Computed values

Calculations on As on Si's site next to B on C's site in 4H-SiC (P63mc) (4H polytype, charge +1, spin 1/2, on the quasi-cubic site of C and the quasi-cubic site of Si, about C1 symmetry, nucleus: Si with 4 C at 1.88 to 1.90 Å, 4.75 Å from the atom with the most spin) with PBEsol on HSE06 geometries (remark: probably depends on the cell's size; rough, as it's sensitive to the k-mesh; the isotropic part lacks core polarization) yield a Si-29 contact hyperfine constant of 4.76 MHz and a ²⁹Si anisotropic hyperfine parameter b (with A∥ = a + 2b) of -2.42 MHz. Calculations on Bi$_\text{Si}$ in diamond cubic Si (Fd$\bar{3}$m, #227) (charge 0, spin 1/2, about Td symmetry, nucleus: Si with 4 Si at 2.36 Å, 3.86 Å from the atom with the most spin, mean of 12 alike) with r2SCAN on HSE06 geometries (remark: the cell is far too small for this state; the isotropic part lacks core polarization) yield a Si-29 contact hyperfine constant of -0.65 MHz and a ²⁹Si anisotropic hyperfine parameter b (with A∥ = a + 2b) of -0.69 MHz. Calculations on the S$_\text{O}$–As$_\text{Si}$ pair in low quartz (O$_2$Si) (charge 0, spin 1/2, about C1 symmetry, nucleus: Si with 4 O at 1.61 to 1.62 Å, 3.96 Å from the atom with the most spin) with DD-PBE0 on HSE06 geometries (remark: the isotropic part lacks core polarization) yield a Si-29 contact hyperfine constant of -10.2 MHz and a ²⁹Si anisotropic hyperfine parameter b (with A∥ = a + 2b) of -0.72 MHz. Calculations on Os on Si's site in beta-Si3N4 (P63/m) (charge +2, spin 1, about Cs symmetry, nucleus: Si with 4 N at 1.71 to 1.79 Å, 3.1 Å from the atom with the most spin, mean of 2 alike) with r2SCAN on HSE06 geometries (remark: the ground state is unsure; the isotropic part lacks core polarization) yield a Si-29 contact hyperfine constant of -6.97 MHz and a ²⁹Si anisotropic hyperfine parameter b (with A∥ = a + 2b) of -0.94 MHz. With HSE06, we obtain for the Ti$_\text{Hf}$–Si$_\text{Hf}$ pair in hafnon (HfO$_4$Si) (charge +1, spin 1/2, about C1 symmetry, nucleus: Si with 4 O at 1.56 to 1.68 Å, 1.68 Å from the atom with the most spin) (remark: the isotropic part lacks core polarization) a Si-29 contact hyperfine constant of 27.1 MHz and a ²⁹Si anisotropic hyperfine parameter b (with A∥ = a + 2b) of -0.80 MHz.